Calculated properties

## Ba4Y3F17 (No. 1)
HSE06 results
calculated E_gap: 9.0 eV

## LaSbO3 (No. 160)
r²SCAN results
Pugh ratio (K/G): 3.49
longitudinal sound velocity: 3.72 km s⁻¹
transverse sound velocity: 1.69 km s⁻¹
v_m: 1.91 km s⁻¹
θ_Debye: 207 K
minimum lattice thermal conductivity κ_min: 0.52 W m-1 K-1

## RuRh3Al4 (Pmmm)
r²SCAN results
ħω_p: 4.84 eV
root mean square (RMS) electron velocity on the Fermi surface: 8.41 ×10⁵ m/s
ρλ: 18.7 ×10⁻¹⁶ Ω m²
lowest free-carrier plasma energy: 4.73 eV
plasma frequency along the direction where it is highest: 5.04 eV
ρλ product along the best axis: 17.4 ×10⁻¹⁶ Ω m²

## ordered Mg0.5Cd0.5Se0.5S0.5 (No. 160)
r2SCAN+SOC results
r²SCAN energy gap with spin-orbit interaction: 1.81 eV